Calculated properties

MACE-MPA-0 (machine-learned potential) gives an isolated sheet of SnSeTe (ε_biax = +2.4% in plane) (remark: without LO-TO splitting) a top optical phonon of 186 cm-1.